Computed values

| Formula | Case | Theory | Nearest-neighbor F-Bi distance (charge state +1) [angstrom] | off-center displacement of F (charge state +1) [angstrom] |
|---|---|---|---|---|
| rhombohedral Bi$_2$Se$_3$ | F substitutional on Se (F$_{\mathrm{Se}}$), on the 6c site with 3 Bi neighbours at a mean 2.85 Å | HSE06 | 2.51 | 0.89 |